V_In + 3H near the interface of a-Al2O3 on bixbyite In2O3(001), 3.7 Å into the bixbyite In2O3 from interface 1; DFT (r2SCAN) (remark: one site in one model; shallow levels aren't counted); equilibrium charge state at any Fermi energy within the band gap of bixbyite-phase In2O3: 0.00 e